Computed values

According to harmonic transition-state theory on RPBE//rev-vdW-DF2, the surface reaction MoCl₄_ads → MoCl₃_ads + Cl_ads on Mo(110) with 8.0 × 10¹⁴ cm⁻² of preadsorbed Cl (simulation cell of 1.12 nm² in the surface plane) (remark: the barrier may be far too high, as the path may not begin at the reactant's lowest pose; any barrier to entering the layer is left out; may be too fast, as any rise to the separated fragments isn't counted) has a log10 of the reactive sticking coefficient at 300 °C, neglecting site blocking by the layer of -31.2. According to harmonic transition-state theory on r²SCAN+rVV10//rev-vdW-DF2, NH₃* → NH₂* + H* on Ir(111) precovered with 7.8 F/nm² (simulation cell of 1.03 nm² in the surface plane) (remark: the same calculation in rev-vdW-DF2 missed its lab check on clean surfaces' barriers; any barrier to entering the layer is left out) has a log10 of the reactive sticking coefficient at 300 °C, neglecting site blocking by the layer of 0.0. At the harmonic transition-state theory on rev-vdW-DF2 level, HCOOH* → HCOO* + H* on Ru(0001) precovered with 9.8 CO/nm² (simulation cell of 1.02 nm² in the surface plane) (remark: this method missed its lab check on clean surfaces' barriers; any barrier to entering the layer is left out) shows a log10 of the reactive sticking coefficient at 300 °C, neglecting site blocking by the layer of -0.1. At the harmonic transition-state theory on rev-vdW-DF2 level, BH₃* → BH₂* + H* on Rh(111) precovered with 23.8 B/nm² (simulation cell of 1.01 nm² in the surface plane) (remark: this method missed its lab check on clean surfaces' barriers; the layer has a lower arrangement that the search missed; the surface itself rearranges; counts from the reactant's rearranged layer; the top may be too high, as its layer is in a higher form than the reactant's) shows a log10 of the reactive sticking coefficient at 300 °C of 0.0.